Simulation summary

We ran DFT-r2SCAN on the (101) surface of MnAu (P4/mmm) and found that its E_surf is 1.2 J/m².
When tetragonal YAgTe2(101) (No. 113) is calculated with r2SCAN+rVV10, the E_surf is 0.6 J/m².
When orthorhombic CaAu(101) (No. 63) is calculated with r2SCAN+rVV10, the E_surf is 0.8 J/m².
We ran r2SCAN+rVV10 on the (10-14) surface of otavite (CdCO3) (R-3c) and found that its E_surf is 0.6 J/m².
We ran DFT-r2SCAN on hexagonal Ta2Cr3Si(11-22) (No. 194) (NSP calculation) and found that its E_surf is 3.3 J/m².
We ran DFT-r2SCAN on cubic BaLaRh4(100) (No. 216) and found that its E_surf is 0.9 J/m².
When fcc Ca(111) is calculated with DFT-r2SCAN, the E_surf is 0.5 J/m².
We ran DFT-r2SCAN on cubic CdO2(511) (remark: may be polar) and found that its E_surf is 0.8 J/m².
We ran DFT-r2SCAN on tetragonal Ba2AsCl(001) (No. 141) and found that its E_surf is 0.4 J/m².
When rhombohedral Ta6C3N(20-25) (No. 146) is calculated with r2SCAN+rVV10, the E_surf is 3.4 J/m².
We ran r2SCAN+rVV10 on the (221) surface of SrPt2Cd4 (P42/mnm) and found that its E_surf is 1.1 J/m².
We ran DFT-r2SCAN on triclinic Li5NbO5(011) (No. 2) and found that its E_surf is 0.6 J/m².
We ran DFT-r2SCAN on monoclinic CdGeO3(11-1) (No. 15) and found that its E_surf is 0.9 J/m².
When tetragonal Sr4CdTl3(114) (No. 139) is calculated with DFT-PBEsol, the E_surf is 0.6 J/m².
We ran r2SCAN+rVV10 on rhombohedral La6WO12(3-1-21) (No. 148) and found that its E_surf is 0.9 J/m².
When the (001) surface of Fe13Co3 (P4/mmm) is calculated with DFT-r2SCAN, the E_surf is 2.6 J/m².
We ran r2SCAN+rVV10 on rhombohedral Pd2Te3(0001) (No. 166) and found that its E_surf is 0.3 J/m².
When Nb2SnC MAX phase(0001) is calculated with DFT-r2SCAN, the E_surf is 1.6 J/m².
We ran r2SCAN+rVV10 on the (110) surface of N (P42/mnm) and found that its E_surf is 0.0 J/m².
We ran r2SCAN+rVV10 on hexagonal HfAsH(10-10) (No. 187) and found that its E_surf is 2.1 J/m².
When orthorhombic YCo3Ni2(131) (No. 65) is calculated with DFT-r2SCAN, the E_surf is 2.0 J/m².
We ran DFT-r2SCAN on cubic Zr3SnC(210) (No. 221) and found that its E_surf is 1.7 J/m².
When the (111) surface of HfMoZn4 (F-43m) is calculated with DFT-r2SCAN, the E_surf is 1.9 J/m².
We ran r2SCAN+rVV10 on triclinic RbH2I3O9(1-10) (No. 1) and found that its E_surf is 0.4 J/m².
When rhombohedral Na9ScMo6O24(11-20) (No. 148) is calculated with DFT-r2SCAN (remark: perhaps lowered by a distortion), the E_surf is 0.4 J/m².
We ran DFT-r2SCAN on tetragonal CrAu4(121) (No. 87) and found that its E_surf is 1.0 J/m².
We ran DFT-r2SCAN on the (100) surface of Rb4ZrTe4 (P42/nmc) and found that its E_surf is 0.2 J/m².
When monoclinic Al4TiO8(20-1) (No. 12) is calculated with DFT-r2SCAN, the E_surf is 1.1 J/m².
When the (011) surface of Fe5Al6 (Immm) is calculated with r2SCAN+rVV10, the E_surf is 2.1 J/m².
We ran DFT-r2SCAN on orthorhombic Ba2Cu3Sn5(021) (No. 72) and found that its E_surf is 0.6 J/m².
When cubic Sc3TlB(210) (No. 221) is calculated with DFT-r2SCAN, the E_surf is 1.6 J/m².
When orthorhombic ScPtGe(101) (No. 62) is calculated with r2SCAN+rVV10, the E_surf is 1.6 J/m².